DFT results

DFT (r2SCAN) predicts that Tl2LuF5 [Cmcm, orthorhombic] has a volume of 18.1 Å³ per atom.
DFT (r2SCAN) predicts that SrCdSb2 [Pnma] has a volume of 30.2 Å³ per atom.